ScSi (Cmcm), interstitial O next to a vacancy of Sc, in a hole beside the vacant site by r2SCAN (remark: not checked against measurements) => formation energy relative to the most stable O site in the extreme Sc-rich limit, where a native defect has zero formation energy 5.73 eV, formation energy relative to the most stable O site in the extreme Si-rich limit, where a native defect has zero formation energy 0.74 eV, ΔE_f relative to the most stable O site (midpoint chemical potentials) 2.54 eV
zirconium trialuminide (I4/mmm), oxygen–vacancy defect pair (Oᵢ–V_Al), Al vacancy at the 4e site, D0_23 structure by RPBE (remark: not checked against measurements) => formation energy relative to the most stable O site in the extreme Al-rich limit, where a native defect has zero formation energy 2.25 eV, formation energy relative to the most stable O site in the extreme Zr-rich limit, where a native defect has zero formation energy 0.67 eV, ΔE_f relative to the most stable O site (midpoint chemical potentials) 1.08 eV
Cu3Al (Pmmn), interstitial O next to a vacancy of Cu, vacancy on the 2b Cu site, with the a axis shorter than b by RPBE (remark: not checked against measurements; a lower pair with a displaced host atom isn't counted) => formation energy relative to the most stable O site in the extreme Cu-rich limit, where a native defect has zero formation energy 0.02 eV, formation energy relative to the most stable O site in the extreme Al-rich limit, where a native defect has zero formation energy 0.00 eV, ΔE_f relative to the most stable O site (midpoint chemical potentials) 0.00 eV